Computed values

Compound & Case & Theory & Remark & Net spin moment of the cell [μB] & Largest spin moment on one atom [μB] \\
\hline
NaCl-type CdS & Ag_Cd, sublattice concentration 1/16 & GGA-PBEsol & doubtful & 0.381 & 0.049 \\